Calculated properties

According to r2SCAN+rVV10, initially clean Au(100) after adsorption of 8.9 S atoms per nm² (periodic surface cell, 1.34 nm² in area) (remark: a rebuilt layer, which a real surface needn't reach; from a provisional projection) has a ⟨ICOHP⟩ of intact Au–Au back bonds prior to surface modification (lifted surface Au bearing 2 added S) of -0.83 eV and a post-modification mean ICOHP of intact back-bonds to Au, for lifted surface Au bonded to 2 added S of -0.56 eV.